{"formula": "ZrCrSi", "sg": "P4/nmm", "xc": "r²SCAN", "average QTAIM charge of Zr [e]": 1.37, "average QTAIM charge of Cr [e]": 0.36, "average QTAIM charge of Si [e]": -1.73}
{"formula": "monoclinic copper germanium sulphide", "xc": "r²SCAN", "average QTAIM charge of Cu [e]": 0.55, "average QTAIM charge of Ge [e]": 1.30, "average QTAIM charge of S [e]": -0.80}
{"formula": "tetragonal Au2Cu4Ni", "sg": "#139", "xc": "r²SCAN", "average QTAIM charge of Ni [e]": 0.08, "average QTAIM charge of Cu [e]": 0.23, "average QTAIM charge of Au [e]": -0.50}
{"formula": "orthorhombic Ba3Br2Si", "sg": "#71", "xc": "r2SCAN+rVV10", "average QTAIM charge of Ba [e]": 1.30, "average QTAIM charge of Si [e]": -2.13, "average QTAIM charge of Br [e]": -0.88}